First-principles data

When the reaction O-H* + Hf(NMe2)4 → O-Hf(NMe2)3* + HNMe2 (Hf(NMe2)4 = tetrakis(dimethylamido)hafnium) at a full inhibitor layer of dichlorodimethylsilane (bound by SiMe2Cl2 + H* → SiC2H6Cl* + HCl; 3.3 per nm²) on amorphous HfO<sub>2</sub> surface bearing 6.7 OH groups per nm² (1.19 nm² cell, gas at 10 Pa) is calculated with transition-state theory on optB88-vdW//r2SCAN+rVV10 (remark: not checked against measurements; one patch of a glass that a learned potential made; with estimated vibrations), the log10 of the rate constant of the reaction from the adsorbed state in s⁻¹ (250 °C) is -11.6. When the reaction O-[C6H15Si]* + Ru(EtCp)2 → O-Ru(EtCp)* + [C6H15Si]EtCp (Ru(EtCp)2 = bis(ethylcyclopentadienyl)ruthenium) at a full inhibitor layer of (tert-butyl)(dimethylamino)dimethylsilane (bound by SiMe2(tBu)(NMe2) + H* → SiC6H15* + C2H7N; 2.1 per nm²), less one molecule per cell, on amorphous SiO<sub>2</sub> surface bearing 4.1 OH groups per nm² (1.45 nm² cell, gas at 10 Pa) is calculated with transition-state theory on HSE06-D3(BJ)//r2SCAN+rVV10 (remark: not checked against measurements; from a constrained structure, not a true saddle; one patch of a glass that a learned potential made; the slab has a lower form; with estimated vibrations), the log10 of the rate constant of the reaction from the adsorbed state in s⁻¹ (250 °C) is -41.0.